Computed values

Calculations on Y2MnNi4Sb3 (P-4m2, no. 115) with MS1 yield a density of states within about 0.2 eV of the Fermi level of 0.536 states/eV per atom, a spin polarisation near the Fermi level of 1.27 % and a largest spin moment on one atom of 3.831 μB.
With HSE, we obtain for GdPd2In3 (P6/mmm, no. 191) an energy of formation of -0.7 eV/atom.
Calculations on BaLaTi2C5 (P4/mmm, no. 123) with r²SCAN yield a volume of 16 Å³/atom.
With rVV10, we obtain for CoC4N2H4F2 (Cmmm, no. 65) (remark: not the ground state) a density of 2.357 g/cm³, a mean distance to the nearest neighbour of 1.356 Å, a lattice constant a of 6.958 Å, a lattice constant b of 11.34 Å, a lattice constant c of 3.162 Å and a mean distance from the F site to its 2 nearest neighbours of 2.086 Å.
Calculations on SrZn2O3 (Immm) with r²SCAN yield a transverse speed of sound in a polycrystal of 3.181 km/s and an elastic Debye temperature of 458.4 K.
Calculations on MnRuSi (Cm, no. 8) with r²SCAN (remark: doubtful) yield a density of states within about 0.4 eV of the Fermi level of 0.444 states/eV per atom and a largest spin moment on one atom of 3.006 μB.
Calculations on MgPb2ZnTe4 (I-4) with GGA-PBEsol yield an energy of formation of -0.3 eV/atom.
Calculations on TaMo3S7Se (P3m1, no. 156) with r2SCAN+D3(BJ) yield a lattice constant a of 3.224 Å, a lattice constant c of 24.77 Å, a density of 5.750 g/cm³ and a mean distance to the nearest neighbour of 2.428 Å.
Calculations on C2H6IBi (Pbca, no. 61) with optB88-vdW yield an energy of formation of -0.2 eV/atom.
Calculations on IrAlO4 (I41md) (-1% uniaxial strain along [110]) with r²SCAN yield a density of states within about 0.4 eV of the Fermi level of 0.302 states/eV per atom, an energy relative to the unstrained cell of 0.554 meV/atom and a uniaxial stress, positive in tension of -1.678 GPa.
Calculations on Y2Zr2Rh3 (R-3m, no. 166) with r²SCAN yield a density of states within about 0.2 eV of the Fermi level of 0.539 states/eV per atom.
With SOGGA, we obtain for SrGaSiH (P3m1, no. 156) (biaxially strained by +1.2% in the (10-10) plane) (remark: doubtful: the differences between the cells may be largely numerical noise or rounding; without LO-TO splitting) a top optical phonon of 1089 cm-1.
With PET-MAD-S 1.6 (machine-learned potential), we obtain for Y5NbZn6 (Immm, no. 71) a shear modulus (Hill average) of 25.12 GPa, a Young's modulus (Hill average) of 67.27 GPa, a Poisson's ratio (Hill average) of 0.339, a longitudinal speed of sound in a polycrystal of 4.127 km/s, a transverse speed of sound in a polycrystal of 2.037 km/s and an elastic Debye temperature of 245.8 K.
With GGA-PBEsol, we obtain for K2LiScBr6 (I4/m) an onset of strong absorption (10 per μm) of 3.342 eV, a reflectance at 589 nm of 13.16 %, a refractive index at 589 nm of 2.139, an extinction coefficient at 589 nm of 0.000, a refractive index at 193 nm of 2.116 and an extinction coefficient at 193 nm of 0.608.
With CHGNet 0.3.0+D3(BJ) (machine-learned potential), we obtain for ordered Sn0.5Ge0.5O2 (Cmmm, no. 65) (biaxially strained by +1.2% in the (100) plane) an energy relative to the unstrained cell of 3.589 meV/atom and a mean in-plane stress, positive in tension of 4.337 GPa.
Calculations on Mo2IrCo2Pt3 (Pmm2, no. 25) with PET-OMat-S (machine-learned potential) yield a lowest optical phonon at the zone centre (negative if imaginary) of 57.85 cm⁻¹.
Calculations on C18H12IN3O3 (P-1, no. 2) with vdW-DF2 yield an energy of formation of -0.2 eV/atom.
With AM05, we obtain for Mg2CuAlSe4 (I-4, no. 82) (under an applied pressure of 6 GPa) a calculated band gap of 2.0 eV.
With r²SCAN, we obtain for tetragonal Mo2B (I4/mcm) a density of 9.210 g/cm³, a mean distance to the nearest neighbour of 2.378 Å, a lattice constant a of 5.545 Å, a lattice constant c of 4.755 Å and a mean distance from the Mo site to its 15 nearest neighbours of 2.755 Å. In the lab, it shows a density of 9.3 g/cm³ and a = 5.547, c = 4.739 Å (tetragonal I4/mcm, 0 K).
Calculations on FeNi2Ga (P4/mmm, no. 123) (under an applied pressure of 7.5 GPa) with PBEsol+SOC yield a net moment of 0.7 μB/atom. Measurements on FeNi2Ga (orthorhombic martensite) at ambient pressure find a saturation moment per atom of 0.792 μB (5 K).
Calculations on ordered HgS0.75Te0.25 (Pm, no. 6) (lattice fixed to that of Cd4S3Te) with Stillinger-Weber (force field) yield a bulk modulus of 61 GPa.
Calculations on MnPt5Sb (P4/mmm) with LDA yield an elastic constant C13 of 178.9 GPa, an elastic constant C33 of 298.9 GPa, an elastic constant C44 of 87.10 GPa, a largest spin moment on one atom of 3.719 μB, a magnetocrystalline anisotropy (positive for an easy axis) of -0.092 meV/atom and a magnetocrystalline anisotropy per volume (positive for an easy axis) of -0.917 MJ/m³.
With r2SCAN+rVV10, we obtain for Mo2NbTe6 (C2/m, no. 12) (lattice fixed to that of Mo2VTe6) a density of states within about 0.2 eV of the Fermi level of 0.451 states/eV per atom, a spin polarisation near the Fermi level of 9.73 % and a largest spin moment on one atom of 0.497 μB.
Calculations on NaGaP (C2/m, no. 12) with TM yield a mean electron mass of 0.18 m_e.
Calculations on NiMoF6 (R-3, no. 148) with HSE yield a lattice constant a of 5.208 Å, a lattice constant c of 13.90 Å, a density of 4.097 g/cm³, a mean distance to the nearest neighbour of 1.958 Å, a shortest distance from Mo to its first shell of neighbours of 1.951 Å and a longest distance from Mo to its first shell of neighbours of 1.951 Å.
With DD-r2SCANH, we obtain for B2 BaS (under an applied pressure of 3 GPa) a calculated band gap of 2.7 eV. Measurements on BaS (Fm-3m) at ambient pressure find a band gap of 3.78 eV.
With HSE, we obtain for CaCu2O3 (Pmmn, no. 59) (biaxially strained by +1% in the (001) plane) a calculated band gap of 0.0 eV.
Calculations on AgCuInGaSe4 (I-4, no. 82) (biaxially strained by +2% in the (100) plane) with r²SCAN yield an energy relative to the unstrained cell of 3.515 meV/atom and a mean in-plane stress, positive in tension of 1.153 GPa.
With HSE, we obtain for Sc3SnN2 (P63/mmc, no. 194) (under an applied pressure of 6 GPa) a calculated band gap of 0.0 eV.
Calculations on VPtGa (Cmcm) (-4.5% uniaxial strain along [010]) with PBEsol+DMFT yield a largest lasting moment of a d shell in the paramagnet of 1.156 μB, a largest instantaneous moment of a d shell of 2.205 μB and a mass enhancement of the quasiparticles of 2.035.
With PET-OMAD-S (machine-learned potential), we obtain for Bi2InS4Cl (C2/m) a shear modulus (Hill average) of 27.51 GPa, a Young's modulus (Hill average) of 70.00 GPa, a Poisson's ratio (Hill average) of 0.272, a longitudinal speed of sound in a polycrystal of 3.711 km/s, a transverse speed of sound in a polycrystal of 2.076 km/s and an elastic Debye temperature of 243.2 K.
With GGA-PBEsol, we obtain for Hf3InN2 (P63/mmc, no. 194) (under an applied pressure of 16 GPa) a calculated band gap of 0.0 eV.